First-principles data

A (0001)-oriented film of MoPt$_3$Pd$_3$ (about 9 Å thick (on the ordered crystal's own axes)) was studied in PBEsol, where its WF equals 5.31 eV.